Calculated properties

| crystal | system | functional | remark | minimum Si–N bond length [angstrom] | max. Si-N bond distance [angstrom] | Si(surface)-N(adsorbate) bond distance [angstrom] |
|---|---|---|---|---|---|---|
| amorphous Si3N4 slab terminated by NH2 (4.3 nm⁻²) and NH (4.3 nm⁻²) | surface Si atom (bonded to 4 N, and to N of the adsorbate; 1.7 Å below the adsorbate-free surface's top heavy atom) beside intact adsorbed pyridine, adsorbed at an areal density of 0.86/nm² | r2SCAN+rVV10 | one small patch, and a learned potential made the glass; the surface is metastable, as it has a lower form | 1.75 | 1.84 | 2.17 |